First-principles data

Calculations on wurtzite ZnO with Ce on 2.08% of the cation sites and compensating vacancies on 2.08% of the cation sites (stress-free, one quasi-random Zn46CeO48 cell) with HSE06 (remark: this method missed its lab check) yield a theoretical E_gap (counting any defect levels) of 2.5 eV. Calculations on a bilayer of GaSe-type GaInTe2 (Te-Ga-In-Te from the bottom) on GaSe-type GaInTe2 (Te-In-Ga-Te from the bottom) in AbbA CbbC stacking (anion positions in capital letters, lowest atomic plane first) with HSE06 on r2SCAN+rVV10 geometries (remark: not checked against measurements) yield a theoretical E_gap of 1.5 eV. With r²SCAN, we obtain for antipolar orthorhombic (Pbca) ZrO2 with La on 3.12% of the cation sites and Cl on 1.56% of the anion sites (stress-free, one quasi-random Zr31LaO63Cl cell) (remark: not checked against measurements) a theoretical E_gap (counting any defect levels) of 4.2 eV. With HSE06 on r2SCAN+rVV10 geometries, we obtain for wurtzite GaN with Ca on 33.3% of the cation sites and Nb on 16.7% of the cation sites (stress-free, one quasi-random Ga24Ca16Nb8N48 cell) (remark: this method missed its lab check) a theoretical E_gap (counting any defect levels) of 2.0 eV. Calculations on the tetragonal polymorph of ZrO2 (P42/nmc) with 6.25% of its cation sites taken by Ge and 6.25% by Sn (fully relaxed, single Zr28Ge2Sn2O64 SQS) with LDA (remark: not checked against measurements) yield a theoretical E_gap (counting any defect levels) of 3.4 eV. Calculations on perovskite BaTiO3:Pb (4 Pb_Ba per 8 f.u.) (P42mc, one SQS, σij = 0) with GGA-PBEsol (remark: not checked against measurements) yield a theoretical E_gap of 1.9 eV. With GGA-PBEsol, we obtain for Al0.75Sc0.25N, layered hexagonal, buckling suppressed by constraint, cation-site dopants Zn (4.17%) and Hf (4.17%) (fully relaxed, single Al32Sc12Hf2Zn2N48 SQS) (remark: the same calculation in HSE06 missed its lab check) a theoretical E_gap (counting any defect levels) of 1.8 eV. With HSE06 on r2SCAN+rVV10 geometries, we obtain for w-Al0.67Sc0.33N:Y with Y at 16.7% of cation sites ((0001) film, -2% biaxial strain, one Al24Sc16Y8N48 SQS, lowest-barrier unconstrained switching path found, 48 f.u.) a theoretical E_gap (at the transition state) of 3.8 eV. Calculations on layered hexagonal (held flat) Al0.75Sc0.25N with Zr on 6.25% of the cation sites and compensating vacancies on 2.08% of the cation sites (clamped to the wurtzite phase's (0001) plane at -3% biaxial strain, one quasi-random Al32Sc12Zr3N48 cell) with HSE06 on r2SCAN+rVV10 geometries (remark: this method missed its lab check) yield a theoretical E_gap (counting any defect levels) of 2.9 eV. Calculations on HfO2 (polar orthorhombic, No. 29) doped with Sc and W on 12.5% and 6.25% of the cation sites respectively (stress-free, one Hf26Sc4W2O64 SQS, most favourable unconstrained ferroelectric reversal path identified in a cell of 32 f.u.) with HSE06 on r2SCAN+rVV10 geometries yield a theoretical E_gap (at the transition state) of 4.1 eV. Calculations on polar orthorhombic (Pca21) HfO2 with N on 3.12% of the anion sites and compensating vacancies on 1.56% of the O sites (clamped to the polar phase's (111) plane at -2% biaxial strain, in its own lowest orientation, Hf32O61N2 cell) with LDA (remark: not checked against measurements) yield a theoretical E_gap (counting any defect levels) of 3.4 eV. Calculations on AlN, layered hexagonal, buckling suppressed by constraint, cation-site dopants Zn (16.7%) and Si (16.7%) (in-plane lattice fixed to that of wurtzite (0001) at +2% biaxial strain, one Al32Zn8Si8N48 special quasirandom structure) with HSE06 on r2SCAN+rVV10 geometries (remark: this method missed its lab check) yield a theoretical E_gap (counting any defect levels) of 3.8 eV. With LDA, we obtain for polar o-ZrO2 with 12.5% of the cations replaced by Ti (εxx = εyy = +2% referred to the polar phase's (111) plane, this phase's own lowest-energy orientation, one SQS realization, Zr28Ti4O64) (remark: not checked against measurements; the best-oriented polar phase is strongly distorted) a theoretical E_gap (counting any defect levels) of 2.9 eV. With HSE06 on r2SCAN+rVV10 geometries, we obtain for AlN, layered hexagonal, buckling suppressed by constraint, cation-site dopants Mg (16.7%) and Ti (16.7%) (in-plane lattice fixed to that of wurtzite (0001) at -3% biaxial strain, one Al32Mg8Ti8N48 special quasirandom structure) (remark: this method missed its lab check) a theoretical E_gap (counting any defect levels) of 1.6 eV. With r2SCAN+rVV10, we obtain for Mg+Si co-substituted Al0.67Sc0.33N in the zinc blende structure (cation site fractions: Mg 4.17%, Si 4.17%) (fully relaxed, single Al28Sc16Si2Mg2N48 SQS) (remark: the same calculation in HSE06 missed its lab check) a theoretical E_gap (counting any defect levels) of 2.9 eV. Calculations on vacancy-compensated La-doped HfO2 in the antipolar Pbca structure, 12.5% La on cation sites, 3.12% V_O on O sites (εxx = εyy = -2% referred to the polar phase's (001) plane, this phase's own lowest-energy orientation, one SQS realization, Hf28La4O62) with r2SCAN+rVV10 (remark: not checked against measurements) yield a theoretical E_gap (counting any defect levels) of 4.4 eV. With GGA-PBEsol, we obtain for (La, W) co-doped monoclinic Hf0.5Zr0.5O2 (P21/c) with 6.25% La and 3.12% W on the cation sites (fully relaxed, single Zr15Hf14La2WO64 SQS) (remark: not checked against measurements) a theoretical E_gap (counting any defect levels) of 2.5 eV. Calculations on a perovskite (SrHfO3)_8 cell with 1 O missing and Na occupying 2 of the Sr positions (most stable of the arrangements considered, mechanically free, symmetry Pm) with HSE06 on r2SCAN+rVV10 geometries (remark: not checked against measurements) yield a theoretical E_gap of 4.3 eV. With HSE06 on r2SCAN+rVV10 geometries, we obtain for a 180°-twisted MgBr2 bilayer with AbC AcB stacking (anion positions in capital letters, lowest atomic plane first) (remark: not checked against measurements) a theoretical E_gap of 5.9 eV. Calculations on Hf0.5Zr0.5O2 (polar orthorhombic, No. 29) doped with Al and Mo on 12.5% and 6.25% of the cation sites respectively (fully relaxed, single Hf13Zr13Al4Mo2O64 SQS) with r2SCAN+rVV10 (remark: not checked against measurements) yield a theoretical E_gap (counting any defect levels) of 2.1 eV. With HSE06 on r2SCAN+rVV10 geometries, we obtain for tetragonal (P42/nmc) ZrO2 with Gd on 12.5% of the cation sites and compensating vacancies on 3.12% of the O sites (clamped to the polar phase's (001) plane at +2% biaxial strain, in its own lowest orientation, one quasi-random Zr28Gd4O62 cell) (remark: not checked against measurements; the tetragonal cell is distorted, and is tetragonal only on average; 4f levels left out) a theoretical E_gap (counting any defect levels) of 5.4 eV. Calculations on an antiparallel bilayer of boron phosphide in Ab Cb stacking (anion positions in capital letters, lowest atomic plane first) with optB86b-vdW (remark: not checked against measurements) yield a theoretical E_gap of 0.4 eV. With r2SCAN+rVV10, we obtain for a bilayer of H-MoSTe (S-Mo-Te from the bottom) on H-MoSTe (Te-Mo-S from the bottom) in AbA CbC stacking (anion positions in capital letters, lowest atomic plane first) (remark: not checked against measurements) a theoretical E_gap of 0.3 eV. With LDA, we obtain for ZrO2 with the monoclinic P21/c structure, Sr acceptors on 6.25% of the cation sublattice, O-site vacancies (3.12%) providing charge compensation (εxx = εyy = -2% referred to the polar phase's (001) plane, this phase's own lowest-energy orientation, one SQS realization, Zr30Sr2O62) (remark: not checked against measurements) a theoretical E_gap (counting any defect levels) of 3.4 eV.